Simulation summary

Ta_Ge-doped rutile-type GeO2 (P42/mnm) at 4.17% Ge-site occupancy (1.5×10^21 cm^-3), periodically repeated neutral dopants, lattice constants fixed at the undoped r2SCAN values, no SOC
functional: TASK on r2SCAN geometries
remark: not checked against measurements
doping-induced shift of the lowest majority-spin CBM sublevel: -0.013 eV
majority-spin spectral weight of the lowest CBM sublevel: 7 %
shift of the second-lowest majority-spin component of the split CBM relative to the undoped CBM: 0.188 eV
share of spectral weight in the second-lowest sublevel of the split CBM, majority spin: 87 %

InGaZnO4 (space group R3m) doped with 3.1×10²¹ cm⁻³ I on 6.25% of the O sites, Ga, Zn in separate layers, ordered array of neutral dopants, site adjacent to 1 Ga and 3 Zn atoms, undoped-host r2SCAN cell, SOC off
functional: HSE06 on r2SCAN geometries
remark: not checked against measurements; the structure may be peculiar to so small a cell; its carriers are neither clearly free nor bound; the conduction band edge is ill-defined
shift with doping of the lowest-lying state of the split conduction band minimum (CBM): -0.510 eV
unfolded spectral weight of the lowest component of the split conduction band minimum: 78 %
E(2nd-lowest split CBM level, doped) − E_CBM(undoped): 2.225 eV
spectral weight of the first excited sublevel of the split conduction band minimum (CBM): 11 %

cubic SrTiO3 (Pm-3m) doped with Ce on 6.25% of the Ti sites (1.0×10²¹ cm⁻³), periodically repeated neutral dopants, lattice constants fixed at the undoped r2SCAN values, no SOC
functional: TASK on r2SCAN geometries
remark: not checked against measurements; forms that distort the whole host were lower
shift with doping of the lowest-lying state of the split conduction band minimum (CBM): 0.067 eV
unfolded spectral weight of the lowest component of the split conduction band minimum: 74 %
E(2nd-lowest split CBM level, doped) − E_CBM(undoped): 0.354 eV
spectral weight of the first excited sublevel of the split conduction band minimum (CBM): 22 %

2H-MoSe2 (P63/mmc) with Cl on 6.25% of the Se sites (2.0×10²¹ cm⁻³), bulk layered crystal, periodic array of neutral dopants, at the undoped r2SCAN+rVV10 lattice, site symmetry 3m, no spin-orbit coupling
functional: r2SCAN on r2SCAN+rVV10 geometries
remark: not checked against measurements; another form is close in energy, and other methods may prefer it
doping-induced shift of the lowest majority-spin CBM sublevel: -0.492 eV
majority-spin spectral weight of the lowest CBM sublevel: 16 %
shift of the second-lowest majority-spin component of the split CBM relative to the undoped CBM: -0.138 eV
share of spectral weight in the second-lowest sublevel of the split CBM, majority spin: 58 %
shift on doping of the third-lowest level of the split conduction band edge (majority spin): 0.112 eV
SW of the third-lowest conduction-band-edge sublevel, majority spin: 12 %

SiGe (F-43m) at 6.25% V occupancy of the Ge site (1.5×10²¹ V atoms per cm³), neutral dopants arranged periodically in an ordered alloy, fixed undoped r2SCAN cell, without spin-orbit interaction
functional: r2SCAN meta-GGA
remark: not checked against measurements; the conduction band edge is ill-defined
doping-induced shift of the lowest majority-spin CBM sublevel: -1.365 eV
majority-spin spectral weight of the lowest CBM sublevel: 10 %
shift of the second-lowest majority-spin component of the split CBM relative to the undoped CBM: 0.145 eV
share of spectral weight in the second-lowest sublevel of the split CBM, majority spin: 46 %
shift on doping of the third-lowest level of the split conduction band edge (majority spin): 0.508 eV
SW of the third-lowest conduction-band-edge sublevel, majority spin: 35 %

AlP (F-43m) with Te on 6.25% of the P sites (1.5×10²¹ cm⁻³), periodic array of neutral dopants, at the undoped r2SCAN lattice, no spin-orbit coupling
functional: TASK on r2SCAN geometries
remark: not checked against measurements
shift with doping of the lowest-lying state of the split conduction band minimum (CBM): -0.515 eV
unfolded spectral weight of the lowest component of the split conduction band minimum: 33 %
E(2nd-lowest split CBM level, doped) − E_CBM(undoped): 0.007 eV
spectral weight of the first excited sublevel of the split conduction band minimum (CBM): 66 %

MgZnO2 (Pmc21) with Sb on 12.5% of the Zn sites (2.6×10²¹ cm⁻³), ordered alloy, periodic array of neutral dopants, at the undoped r2SCAN lattice, site symmetry m, no spin-orbit coupling
functional: r2SCAN meta-GGA
remark: not checked against measurements; the host is distorted throughout the cell; another form is close in energy, and other methods may prefer it; the conduction band edge is ill-defined
shift upon doping of the lowest component of the split minority-spin CBM: -1.872 eV
minority-spin CB edge spectral weight in the lowest split component: 41 %
doping-induced conduction-band-edge shift ΔE_c for the second-lowest split component (minority spin): 0.909 eV
spectral weight of the second-lowest CBM-derived level (minority spin): 54 %

GaAs (F-43m) with Pb on 3.12% of the Ga sites (6.9×10²⁰ cm⁻³), periodic array of neutral dopants, at the undoped r2SCAN lattice, no spin-orbit coupling
functional: r2SCAN meta-GGA
remark: not checked against measurements; its carriers are neither clearly free nor bound; the conduction band edge is ill-defined
shift upon doping of the lowest component of the split minority-spin CBM: -0.218 eV
minority-spin CB edge spectral weight in the lowest split component: 44 %
doping-induced conduction-band-edge shift ΔE_c for the second-lowest split component (minority spin): 0.059 eV
spectral weight of the second-lowest CBM-derived level (minority spin): 54 %

F-43m phase of AlP with O-for-P substitution at 6.25% of the P positions (doping level 1.5×10²¹ cm⁻³), non-SOC calculation, ordered array of charge-neutral dopants, undoped r2SCAN cell parameters, dopant point group 3m
functional: HSE06 on r2SCAN geometries
remark: not checked against measurements
doping-induced shift of the lowest majority-spin CBM sublevel: -1.192 eV
majority-spin spectral weight of the lowest CBM sublevel: 10 %
shift of the second-lowest majority-spin component of the split CBM relative to the undoped CBM: 0.023 eV
share of spectral weight in the second-lowest sublevel of the split CBM, majority spin: 65 %
shift on doping of the third-lowest level of the split conduction band edge (majority spin): 0.493 eV
SW of the third-lowest conduction-band-edge sublevel, majority spin: 19 %

ZnO (P63mc) with Bi on 2.78% of the Zn sites (1.2×10²¹ cm⁻³), periodic array of neutral dopants, at the undoped r2SCAN lattice, no spin-orbit coupling
functional: TASK on r2SCAN geometries
remark: not checked against measurements
shift with doping of the lowest-lying state of the split conduction band minimum (CBM): -2.351 eV
unfolded spectral weight of the lowest component of the split conduction band minimum: 15 %
E(2nd-lowest split CBM level, doped) − E_CBM(undoped): 0.245 eV
spectral weight of the first excited sublevel of the split conduction band minimum (CBM): 81 %

cubic SrTiO3 (Pm-3m) with Sn on 6.25% of the Ti sites (1.0×10²¹ cm⁻³), periodic array of neutral dopants, at the undoped r2SCAN lattice, no spin-orbit coupling
functional: r2SCAN meta-GGA
remark: not checked against measurements; forms that distort the whole host were lower
shift with doping of the lowest-lying state of the split conduction band minimum (CBM): 0.056 eV
unfolded spectral weight of the lowest component of the split conduction band minimum: 74 %
E(2nd-lowest split CBM level, doped) − E_CBM(undoped): 0.350 eV
spectral weight of the first excited sublevel of the split conduction band minimum (CBM): 18 %

4H-SiC (P63mc) with Zn on 6.25% of the Si sites (3.0×10²¹ cm⁻³), periodic array of neutral dopants, site beside 4 C (hexagonal), at the undoped r2SCAN lattice, site symmetry 3m, no spin-orbit coupling
functional: TASK on r2SCAN geometries
remark: not checked against measurements; another form is close in energy, and other methods may prefer it; its carriers are neither clearly free nor bound
shift upon doping of the lowest component of the split minority-spin CBM: 0.081 eV
minority-spin CB edge spectral weight in the lowest split component: 24 %
doping-induced conduction-band-edge shift ΔE_c for the second-lowest split component (minority spin): 0.211 eV
spectral weight of the second-lowest CBM-derived level (minority spin): 40 %
energy shift with doping of the third-lowest level split from the conduction band edge (minority spin): 0.567 eV
minority-spin spectral weight of the third-lowest split conduction-band-edge level: 21 %

InGaZnO4 (R3m) with Sb on 25% of the Ga sites (3.1×10²¹ cm⁻³), crystal with Ga and Zn in separate layers, periodic array of neutral dopants, at the undoped r2SCAN lattice, site symmetry m, no spin-orbit coupling
functional: HSE06 on r2SCAN geometries
remark: not checked against measurements
shift with doping of the lowest-lying state of the split conduction band minimum (CBM): -2.943 eV
unfolded spectral weight of the lowest component of the split conduction band minimum: 11 %
E(2nd-lowest split CBM level, doped) − E_CBM(undoped): 0.884 eV
spectral weight of the first excited sublevel of the split conduction band minimum (CBM): 67 %

Ge:V (Fd-3m, 3.12 at.% substitutional, N_V = 1.4×10²¹ cm⁻³), periodically repeated neutral dopants, lattice constants fixed at the undoped r2SCAN values, no SOC, L-point conduction band edge
functional: TASK on r2SCAN geometries
remark: not checked against measurements
doping-induced shift of the lowest majority-spin CBM sublevel: 0.021 eV
majority-spin spectral weight of the lowest CBM sublevel: 53 %
shift of the second-lowest majority-spin component of the split CBM relative to the undoped CBM: 0.433 eV
share of spectral weight in the second-lowest sublevel of the split CBM, majority spin: 14 %
shift on doping of the third-lowest level of the split conduction band edge (majority spin): 0.605 eV
SW of the third-lowest conduction-band-edge sublevel, majority spin: 12 %

diamond (Fd-3m) with Sn on 1.56% of the C sites (2.8×10²¹ cm⁻³), periodic array of neutral dopants, at the undoped r2SCAN lattice, no spin-orbit coupling
functional: TASK on r2SCAN geometries
remark: not checked against measurements
shift with doping of the lowest-lying state of the split conduction band minimum (CBM): -0.084 eV
unfolded spectral weight of the lowest component of the split conduction band minimum: 48 %
E(2nd-lowest split CBM level, doped) − E_CBM(undoped): 0.051 eV
spectral weight of the first excited sublevel of the split conduction band minimum (CBM): 43 %

C-substituted InAlP2 (P-4m2, 12.5% of the Al sublattice, dopant concentration 1.4×10²¹ cm⁻³), ordered alloy, periodic neutral dopants, undoped r2SCAN lattice, site symmetry m, no SOC
functional: r2SCAN meta-GGA
remark: not checked against measurements; another form is close in energy, and other methods may prefer it; the conduction band edge is ill-defined
shift upon doping of the lowest component of the split minority-spin CBM: -0.624 eV
minority-spin CB edge spectral weight in the lowest split component: 16 %
doping-induced conduction-band-edge shift ΔE_c for the second-lowest split component (minority spin): -0.090 eV
spectral weight of the second-lowest CBM-derived level (minority spin): 8 %
energy shift with doping of the third-lowest level split from the conduction band edge (minority spin): 0.168 eV
minority-spin spectral weight of the third-lowest split conduction-band-edge level: 40 %

wurtzite CdSe (P63mc) with Ga on 6.25% of the Cd sites (1.1×10²¹ cm⁻³), periodic array of neutral dopants, at the undoped r2SCAN+rVV10 lattice, no spin-orbit coupling
functional: LAK on r2SCAN geometries
remark: not checked against measurements
shift with doping of the lowest-lying state of the split conduction band minimum (CBM): -0.287 eV
unfolded spectral weight of the lowest component of the split conduction band minimum: 83 %
E(2nd-lowest split CBM level, doped) − E_CBM(undoped): 0.745 eV
spectral weight of the first excited sublevel of the split conduction band minimum (CBM): 15 %

In-substituted 4H-SiC (P63mc, dopant concentration 3.8×10²⁰ cm⁻³, 0.781% of C positions), ordered array of neutral impurities on hexagonal (h) sites, 4 nearest-neighbor Si, pure host's r2SCAN lattice, local symmetry 3m, spin-orbit coupling neglected
functional: TASK on r2SCAN geometries
remark: not checked against measurements; another form is close in energy, and other methods may prefer it
shift upon doping of the lowest component of the split minority-spin CBM: -0.083 eV
minority-spin CB edge spectral weight in the lowest split component: 28 %
doping-induced conduction-band-edge shift ΔE_c for the second-lowest split component (minority spin): 0.031 eV
spectral weight of the second-lowest CBM-derived level (minority spin): 66 %

2H-MoTe2:F (P63/mmc, 6.25% Te-site substitution, [F] = 1.6×10²¹ cm⁻³), bulk layered, fixed cell of the undoped crystal (r2SCAN+rVV10), periodic neutral dopants, 3m site, SOC excluded
functional: HSE06 on r2SCAN+rVV10 geometries
remark: not checked against measurements; another form is close in energy, and other methods may prefer it
shift upon doping of the lowest component of the split minority-spin CBM: -1.147 eV
minority-spin CB edge spectral weight in the lowest split component: 11 %
doping-induced conduction-band-edge shift ΔE_c for the second-lowest split component (minority spin): 0.286 eV
spectral weight of the second-lowest CBM-derived level (minority spin): 57 %
energy shift with doping of the third-lowest level split from the conduction band edge (minority spin): 0.576 eV
minority-spin spectral weight of the third-lowest split conduction-band-edge level: 7 %

In2O3 (Ia-3) doped with lead to 9.5×10²⁰ cm⁻³ (3.12% of the indium sites), periodically repeated neutral dopants, site with 6 O neighbors and point symmetry 2, r2SCAN lattice constants of the pristine host, no SOC
functional: TASK on r2SCAN geometries
remark: not checked against measurements; another form is close in energy, and other methods may prefer it; its carriers are neither clearly free nor bound; the conduction band edge is ill-defined
doping-induced shift of the lowest majority-spin CBM sublevel: -0.559 eV
majority-spin spectral weight of the lowest CBM sublevel: 67 %
shift of the second-lowest majority-spin component of the split CBM relative to the undoped CBM: 0.777 eV
share of spectral weight in the second-lowest sublevel of the split CBM, majority spin: 32 %

2H-MoSe2 (P63/mmc) with Cl on 1.56% of the Se sites (5.0×10²⁰ cm⁻³), bulk layered crystal, periodic array of neutral dopants, at the undoped r2SCAN+rVV10 lattice, site symmetry 3m, no spin-orbit coupling
functional: TASK on r2SCAN+rVV10 geometries
remark: not checked against measurements; another form is close in energy, and other methods may prefer it; its carriers are neither clearly free nor bound; the conduction band edge is ill-defined
doping-induced shift of the lowest majority-spin CBM sublevel: -0.202 eV
majority-spin spectral weight of the lowest CBM sublevel: 15 %
shift of the second-lowest majority-spin component of the split CBM relative to the undoped CBM: -0.076 eV
share of spectral weight in the second-lowest sublevel of the split CBM, majority spin: 27 %
shift on doping of the third-lowest level of the split conduction band edge (majority spin): -0.017 eV
SW of the third-lowest conduction-band-edge sublevel, majority spin: 40 %